Simulation summary

According to DFT (r2SCAN), an ordered alloy formed by replacing 1 out of every 2 Al atoms with Ga in aluminum nitride (AlN) [#186] (hexagonal wurtzite, P3m1-symmetric AlGaN2 cell with no net charge, containing pure Ga (0001) atomic layers, stretched along [0001], free of lateral and shear stress) has a lateral strain in the [2-1-10] direction at 15% elongation of -1.2 %, a lateral strain in the [2-1-10] direction at 16.2% elongation of -1.1 % and a lateral strain in the [2-1-10] direction at 17.5% elongation of -1.0 %.

At the r²SCAN+rVV10 level, the etch step *ZrF4 + HF(g) → *ZrF4-F + H (on 1 O) (HF splitting its H-F bond) on fluorinated monoclinic ZrO2(-111), with 18.0 F per nm² (at a site with one Zr that starts bonded to O at 1.97, O at 1.99, O at 2.24, F at 2.02, F at 2.07, F at 2.16 and F at 2.36 Å, 1.33 nm² cell) (remark: not checked against measurements; the surface is metastable, as it has a lower form) shows an E(TS) − E(adsorbed reactants) of 1.16 eV and a ΔE‡ measured from the separated reactants of 0.37 eV.

According to r²SCAN+rVV10, Pca2₁ HfO2 with 3.12% Sr on cation sites, compensated by vacancies on 1.56% of O sites (in-plane lattice fixed to the polar phase's (001) plane at -3% biaxial strain, most stable orientation of this phase, one Hf31SrO63 special quasirandom structure) (remark: not checked against measurements) has a pseudocubic lattice parameter, shortest axis of 4.872 Å, an intermediate-length cell edge in the pseudocubic setting of 5.086 Å and a largest pseudocubic lattice parameter of 5.300 Å.

According to a mean-field microkinetic model on optB88-vdW//rev-vdW-DF2 (worse than guessing on published processes), thermal ALD of Mo on Mo(321) from Mo(C6H6)2, then O3 (doses: 10 Pa for 2 s then 100 Pa for 10 s, with 5 s purges) (remark: this model missed its lab check; every site acts as a step edge in the model; the precursor already loosens a ligand as it lands; the model has no sink for the precursor's carbon, so any that stays limits growth; saturation is unsure, as dense layers rebuild the surface; no growth of Mo, with solid MoO2 favoured; that may be false, as this functional puts deposition too far uphill) has a net areal density of Mo atoms added per cycle at 100 °C of 0.00 atoms/nm².

According to PBE0-D3(BJ)//ωB97X-D3(BJ), gaseous Ge(dmamp)2 (name: bis(1-dimethylamino-2-methyl-2-propoxo)germanium) (remark: not checked against measurements) has a vertical ionization energy of 6.87 eV and an AIE of 6.17 eV.

According to harmonic transition-state theory on RPBE//rev-vdW-DF2, the reaction SiH3SiH2SiH2* → SiH3SiH2* + SiH2* on Si-terminated TaSi2(10-12) has a log10 of the forward rate constant in s⁻¹ at 200 °C of 7.1, a log10 of the forward rate constant in s⁻¹ at 300 °C of 8.2, a log10 of the forward rate constant in s⁻¹ at 400 °C of 8.9 and a log₁₀(k_−1/s⁻¹), reverse step, per site with θ = 1 for each reacting adsorbate, T = 300 °C of 3.5.

According to ωB97M-V//ωB97X-D3(BJ), dissociative electron attachment to gas-phase WOS2 yielding S⁻ and WOS (remark: not checked against measurements; a ground state's spin is unsure; spin-contaminated) has a 0 K thermochemical threshold energy of 2.39 eV.

At the r²SCAN with semicore states level, a Ga atom (bonded to 4 O at 1.83 to 1.89 Å) in low-density a-InGaZnO4 model with ρ = 4.75 g·cm⁻³ (defect-free, melt-quenched sample 6) (remark: such values missed their lab check; a learned potential made the glass) shows a C_Q(⁷¹Ga) of -19.4 MHz.